Calculated properties

## As4Hf2Ni4Zr (Pm)
DFT (r2SCAN) results
C11: 219 GPa
C12: 97.7 GPa
C13: 99.2 GPa
C22: 231 GPa
C23: 112 GPa
C33: 259 GPa

## BaFS (C2/m)
DFT (r2SCAN) results
C11: 80.1 GPa
C12: 32.8 GPa
C13: 36.6 GPa
C22: 87.2 GPa
C23: 32.9 GPa
C33: 62.4 GPa

## Au2LaPd (Pmmn)
DFT (r2SCAN) results
EFG Vzz (La): 9.67 ×10²¹ V/m²
EFG asymmetry parameter η at the La site: 0.14
magnitude of the La quadrupole coupling constant: 48.2 MHz
highest NQR transition frequency for La: 10.3 MHz
EFG Vzz (Pd): 17.8 ×10²¹ V/m²
EFG asymmetry parameter η at the Pd site: 0.00

## Co2O24P6Ti3V (P1)
hybrid DFT (HSE06) results
calculated band-gap energy: 1.48 eV

## BaLaPdSe3 (Cmcm)
r²SCAN+rVV10 results
abs. cross section per particle volume (small sphere in water, 400–700 nm): 4.3 μm²/μm³
abs. cross section per particle volume (small sphere in water, 700–1350 nm): 7.9 μm²/μm³

## La6Sn2CO (Fm-3m)
DFT (r2SCAN) results
L* (CIELAB colour): 73
CIELAB red-green coordinate a*: -2
b* (CIELAB color): -1
C* (CIELAB color): 3

## AlCsPbSe3 (Cmcm)
r²SCAN+rVV10 results
mean Cs Bader volume: 39.5 Å^3
mean Pb Bader volume: 25.4 Å^3
mean Al Bader volume: 6.8 Å^3
mean Se Bader volume: 41.1 Å^3

## Cu3GaSr2 (Fmmm)
DFT (r2SCAN) results
L* (CIELAB colour): 83
CIELAB red-green coordinate a*: 0.00
b* (CIELAB color): 8
C* (CIELAB color): 8

## PaH2Te (Pmmn)
DFT (r2SCAN) results
450 nm reflectance: 44 %
550 nm reflectance: 40 %
633 nm reflectance: 37 %
650 nm reflectance: 36 %

## Mo2Rh9V (P4/mmm)
DFT (r2SCAN) results
real part of the dielectric function at 633 nm: -5.9
absorptive part ε2 of the complex permittivity for 633 nm light: 66

## Cl4H2HoNd (P-6m2)
r²SCAN+rVV10 shifted to the HSE06 gap results
remark: 4f levels left out
absorption threshold for vertical transitions at α = 1 μm⁻¹: 5.10 eV
calculated absorption threshold measured from the band-gap energy: 0.00 eV
absorption threshold for vertical transitions at α = 10 μm⁻¹: 5.54 eV
direct-transition absorption coefficient α(589 nm): 0.00 per μm
limiting efficiency of a 0.5-micrometre-thick solar cell based on the direct absorption spectrum: 0.0 %

## BaN3Ru (Cmcm)
DFT (r2SCAN) results
bare intraband plasma frequency ħω_p: 3.11 eV
lowest bare plasma energy over all polarisations: 1.02 eV
−ε1/ε2 at 633 nm: 0.19
solar absorptance of an opaque sample: 49 %
T_vis of a 10 nm film: 38 %
hyperbolic window width: 0.50 eV